Computed values

When La3Mg3IrPt2 in P-62m is calculated with DFT (r2SCAN), the interband contribution to ε2 at 0.5 eV is 82, the interband contribution to ε2 at 0.75 eV is 51, the interband contribution to ε2 at 1 eV is 46, the interband contribution to ε2 at 1.25 eV is 27, the interband contribution to ε2 at 1.5 eV is 19 and the interband contribution to ε2 at 2 eV is 13.
When Y3AgGa3 in C2/m is calculated with DFT (r2SCAN), the mean atoms-in-molecules (AIM) basin volume for Y is 17.5 Å3, the mean atoms-in-molecules (AIM) basin volume for Ag is 24.6 Å3 and the mean atoms-in-molecules (AIM) basin volume for Ga is 27.1 Å3.
We ran DFT (r2SCAN) on Mg3RhPd2 in P4/mmm and found that its mean atoms-in-molecules (AIM) basin volume for Mg is 5.4 Å3, its mean atoms-in-molecules (AIM) basin volume for Rh is 25.4 Å3 and its mean atoms-in-molecules (AIM) basin volume for Pd is 25.2 Å3.
When alpha-molybdenum disilicide is calculated with DFT (r2SCAN), the interband contribution to ε2 at 3 eV is 24 and the interband contribution to ε2 at 5 eV is 20.